Calculated properties

compound	symmetry	method	volume [Å³/atom]
half-Heusler CoVGe	-	r²SCAN	13.6
TaHfSi₂As₂	P4mm	r²SCAN	16.8
AuTi₄SiN₂	P6̄m2	r²SCAN	12.8
GaZn₃Mg₂	Fmmm	r²SCAN	16.9
AlAu₃Cu	Cmcm	r²SCAN	15.6
BaPd2GaSn	P4/nmm	r²SCAN	22.7
Rh₄Fe₃Cr	P4/mmm	r²SCAN	13.6
Y2ScPt2In3	Amm2	r²SCAN	22.3
GdSmO₂Cl₂	P4mm	r²SCAN	17.6
Ba₂OClF	P3m1	r²SCAN+rVV10	24.6
Ba3Lu2MoO9	P-3m1	r²SCAN	14.9
In₂Ti	Cmmm	r²SCAN	20.2
ZrUAcS₆	P3̄1c	r²SCAN+rVV10	27.1
C₁₆H₁₂F₃NO₄	P1̄	r²SCAN+rVV10	9.3
Pt₉NbMg₂	P4/mmm	r²SCAN	15.3
ScCuSi	P21/m	r²SCAN	15.5
FeCo6Rh	Amm2	r²SCAN	11.5
AlAu₁₄Ag	P4/mmm	r²SCAN	17.3
PaCr₂Na₃Se₆	C2/m	r²SCAN	23.0
Ni₄Y	C2/m	r²SCAN	13.5
Ga₂CoSc₈	C2/m	r²SCAN	20.8
Y₄CaS₆	Cmcm	r²SCAN	22.8
Ni₂Ca₃Ge₄	C2/m	r²SCAN	20.8
AuAg₂Te₅	C2/m	r²SCAN+rVV10	26.5
TaLiAs₂O₆	C2	r²SCAN	13.8
PuK₄O₄	P1̄	r²SCAN+rVV10	24.5
CoBa₃N₂F	P4/mmm	r²SCAN	21.4
InZnAg₅	P4/mmm	r²SCAN	18.4
RhMnBaO₆	P312	r²SCAN	14.2
In₃Pd₂La₃	C2/m	r²SCAN	26.7
RaAt₂	Fm3̄m	r²SCAN+rVV10	53.5
MnCoCuTe₃	P2₁/m	r²SCAN+rVV10	23.7